DFT results

We ran RPBE//rev-vdW-DF2 on CCCC(C)O on Al/Cu-terminated θ-CuAl2(101) (remark: the same calculation in rev-vdW-DF2 missed its lab check) and found that its formation energy (gas-phase references: CH4, H2O, H2) is 10.81 eV.